Simulation summary

We ran r2SCAN+rVV10 on one H2 molecule in amorphous phase of CaMgSi2O6 (at one cell's bottleneck, in a ring of 2 Mg, 3 Si and 5 O atoms, centred 2.01 Å from the nearest atom of the undisturbed glass, closest contact H to O 2.16 Å) (remark: a learned potential made the glass; one of the path's saddles is unconfirmed, so the barrier may be too low) and found that its hop distance over the barrier is 4.1 Å, its maximum displacement of any glass atom between the initial and final states of the hop is 0.7 Å, its ΔE‡ for that one hop from the shallower to the deeper site (coarser settings) is 0.40 eV and its single-hop migration barrier from the deeper site (coarser settings) is 0.50 eV.
We ran r2SCAN+rVV10 on one HCl molecule in amorphous phase of GeSe2 (at one cell's bottleneck, in a ring of 10 Ge and 10 Se atoms, centred 2.49 Å from the nearest atom of the undisturbed glass, closest contact H to Se 2.03 Å) (remark: a learned potential made the glass) and found that its hop distance over the barrier is 6.3 Å, its maximum displacement of any glass atom between the initial and final states of the hop is 0.2 Å, its ΔE‡ for that one hop from the shallower to the deeper site (coarser settings) is 0.58 eV and its single-hop migration barrier from the deeper site (coarser settings) is 0.71 eV.
We ran r2SCAN+rVV10 on one Cl2 molecule in SiO2 glass with six Si atoms per OH group (represented by Si36O75H6) (at one cell's bottleneck, centred 2.2 Å from the nearest atom of the undisturbed glass, closest contact Cl to H 2.75 Å) (remark: the glass is a bond-switching model) and found that its hop distance over the barrier is 2.5 Å, its maximum displacement of any glass atom between the initial and final states of the hop is 1.1 Å, its ΔE‡ for that one hop from the shallower to the deeper site (coarser settings) is 0.50 eV and its single-hop migration barrier from the deeper site (coarser settings) is 0.62 eV.
When one NH3 molecule in amorphous phase of GeO2 (at one cell's bottleneck, centred 2.81 Å from the nearest atom of the undisturbed glass, closest contact H to O 2.24 Å) is calculated with r2SCAN+rVV10 (remark: a learned potential made the glass; one of the path's saddles is unconfirmed, so the barrier may be too low; a lower path may be missing), the hop distance over the barrier is 2.2 Å, the maximum displacement of any glass atom between the initial and final states of the hop is 0.8 Å, the ΔE‡ for that one hop from the shallower to the deeper site (coarser settings) is 0.56 eV and the single-hop migration barrier from the deeper site (coarser settings) is 0.68 eV.
We ran r2SCAN+rVV10 on one Ne atom in amorphous phase of GeS2 (at one cell's bottleneck, in a ring of 9 Ge and 8 S atoms, centred 2.4 Å from the nearest atom of the undisturbed glass, closest contact Ne to S 2.84 Å) (remark: a learned potential made the glass; the top is approximate, as no saddle converged) and found that its hop distance over the barrier is 4.4 Å, its maximum displacement of any glass atom between the initial and final states of the hop is 0.3 Å, its ΔE‡ for that one hop from the shallower to the deeper site (coarser settings) is 0.11 eV and its single-hop migration barrier from the deeper site (coarser settings) is 0.34 eV.